r2SCAN+rVV10 gives the reaction H2(g) + Cl* → H* + HCl(g) (exchange with a surface group; the molecule's H atom bonds to the surface group's Cl atom, and the rest of the molecule stays on the surface) at a surface Ga atom on otherwise clean (101̄0)-oriented GaN surface (H on an adjacent N, 1.32 nm² surface cell) (remark: the saddle covers only part of the step) a TS distance between the H and Cl atoms that become bonded of 3.15 Å, a R(H-H) in the transition-state geometry, bond broken of 0.75 Å, a TS bond length of the Ga–Cl bond that is cleaved of 3.14 Å and a lower limit of the transition-state imaginary frequency of 59 1/cm.